Calculated properties

Sr3CaPt6Cu2 (space group R3m) by r²SCAN => average volume per atom 19.1 Å3/atom